When orthorhombic BaZnTe2O7 (space group Ama2) is calculated with DD-r2SCANH, the computed smallest direct gap is 4.565 eV.